Computed values

H-covered Si(001)-2×1, reaction H(g) + H* → H2(g) (abstraction by a radical) at a surface Si atom, 2.36 nm² cell by r2SCAN+rVV10 (remark: this method missed its lab check on barriers; no saddle was found) → barrier height with respect to the start of the path 0.00 eV
dehydrated amorphous SiO2 with 1.4 free OH groups per nm² and strained, exposed Si atoms, reaction O-H* + PH3 → O-PH2* + H2, supercell area of 1.45 nm² by HSE06-D3(BJ)//r2SCAN+rVV10 (remark: r2SCAN+rVV10 missed its lab check on barriers; one patch of a glass that a learned potential made; other bonds change too; the slab has a lower form) → activation barrier from the adsorbed state 3.34 eV, ΔE_TS (vs. separated reactants) 2.62 eV
β-Si3N4(0001) with 6.0 NH2 and 6.0 NH per nm², reaction N-H* + ZrCp(NMe2)3 → N-Zr(C5H5)(NMe2)2* + HNMe2 (first ligand exchange), 1.50 nm² cell by rev-vdW-DF2//r2SCAN+rVV10 (remark: r2SCAN+rVV10 missed its lab check on barriers) → activation energy from the adsorbed state 1.17 eV, relative energy of the transition state (zero = separated reactants) 0.38 eV, E_a,rev (from adsorbed products) 0.24 eV
(2×1)-reconstructed Si0.5Ge0.5(100) with each dimer atom capped by one H, reaction Ge2H6 → GeH3* + GeH3* (opening one of the surface's Si-Ge bonds), supercell area of 1.22 nm² by rev-vdW-DF2//r2SCAN+rVV10 (remark: r2SCAN+rVV10 missed its lab check on barriers; a lower path may exist; one random arrangement of the alloy) → activation barrier from the adsorbed state 2.23 eV, ΔE_TS (vs. separated reactants) 1.89 eV